DFT results

Calculations on interstitial F in Ir (Fm-3m) (under 1 bar each of HF and H2, if no compound forms) with r²SCAN (remark: not checked against measurements) yield a base-10 logarithm of the solid solubility of fluorine at 100 °C in atoms per matrix atom of -97.2, a base-10 logarithm of the solid solubility of fluorine at 400 °C in atoms per matrix atom of -56.0 and a base-10 logarithm of the solid solubility of fluorine at 800 °C in atoms per matrix atom of -36.8. Calculations on the fluorine interstitial in trigonal tantalum nitride (Ta2N) (P-31m, No. 162) (P_F2 = 1 bar, solid solution only, compounds not considered) with PBEsol on rescaled r2SCAN geometries (remark: not checked against measurements) yield a base-10 logarithm of the solid solubility of fluorine at 100 °C in atoms per matrix atom of -4.5, a base-10 logarithm of the solid solubility of fluorine at 400 °C in atoms per matrix atom of -4.7 and a base-10 logarithm of the solid solubility of fluorine at 800 °C in atoms per matrix atom of -4.7. With RPBE on rescaled r2SCAN geometries, we obtain for vacancy-trapped fluorine in cubic Al (Fm-3m, No. 225) (vacancies in thermal equilibrium, HF and H2 partial pressures of 1 bar each, neglecting compound formation) (remark: not checked against measurements) a base-10 logarithm of the solid solubility of fluorine at 100 °C in atoms per matrix atom of -10.5, a base-10 logarithm of the solid solubility of fluorine at 400 °C in atoms per matrix atom of -7.4 and a base-10 logarithm of the solid solubility of fluorine at 800 °C in atoms per matrix atom of -5.8. With PBEsol on rescaled RPBE geometries, we obtain for vacancy-trapped fluorine in cubic Ni (Fm-3m, No. 225) (ferromagnetic phase, vacancy content at equilibrium, exposed to 1 bar of HF and 1 bar of H2, barring compound precipitation) (remark: not checked against measurements) a base-10 logarithm of the solid solubility of fluorine at 100 °C in atoms per matrix atom of -48.7, a base-10 logarithm of the solid solubility of fluorine at 400 °C in atoms per matrix atom of -28.2 and a base-10 logarithm of the solid solubility of fluorine at 800 °C in atoms per matrix atom of -18.6.